amorphous InGaZnO₄ generated with a cooling rate of 3 K/ps, O atom (bonded to 1 In, 1 Ga and 1 Zn; 2.75 Å from the defect) at interstitial H (charge -1; as a hydroxyl; nearest metals Zn at 2.2 Å, In at 2.6 Å, Ga at 2.6 Å, In at 2.7 Å and In at 2.8 Å) by HSE06 on r2SCAN geometries (remark: such values missed their lab check; a learned potential made the glass; metals trap two of the electrons, and in HSE06 such forms are almost never as stable as charge +1; includes a lasting rearrangement of the glass) → ¹⁷O quadrupole coupling C_Q (eQV_zz/h) 4.30 MHz